DFT results

We ran r2SCAN+rVV10 on rhombohedral BiKTe2 (R-3m) (300 K) and found that its 50% thermal conductivity accumulation frequency is 42 cm⁻¹ and its 90% thermal conductivity accumulation frequency is 97 cm⁻¹.
When hole carriers in monoclinic Li2TeO3 (C2/c) is calculated with HSE06 with spin–orbit coupling, the Seebeck coefficient S at T = 300 K and doping concentration 1e+18 cm⁻³ is 721 μV/K, the Seebeck coefficient S at T = 300 K and doping concentration 1e+19 cm⁻³ is 522 μV/K, the Seebeck coefficient S at T = 300 K and doping concentration 1e+20 cm⁻³ is 324 μV/K and the Seebeck coefficient S at T = 300 K and doping concentration 1e+21 cm⁻³ is 131 μV/K.
We ran r2SCAN with spin–orbit coupling on holes in Sb2TeS5 (Cmcm) (remark: The undoped crystal's own electrons and holes change the coefficient by 10 μV/K or more up to 10¹⁹ per cm³ at 600 K and up to 10²⁰ at 900 K, and the second set's often at heavier doping and lower temperature too. Those values, of which some even have their sign reversed, hang on the gap, and on giving electrons and holes the same relaxation time. r2SCAN usually makes a gap too narrow. HSE06 gives these bands a gap of 0.65 eV) and found that its Seebeck coefficient S at T = 300 K and doping concentration 1e+18 cm⁻³ is 554 μV/K, its Seebeck coefficient S at T = 300 K and doping concentration 1e+19 cm⁻³ is 360 μV/K, its Seebeck coefficient S at T = 300 K and doping concentration 1e+20 cm⁻³ is 186 μV/K and its Seebeck coefficient S at T = 300 K and doping concentration 1e+21 cm⁻³ is 39 μV/K.
When orthorhombic TiTb2O5 (Pnma) (600 K) is calculated with DFT-r2SCAN, the κL along a is 3.0 W/m·K, the κL,b is 5.3 W/m·K and the LTC along the c-axis is 3.4 W/m·K.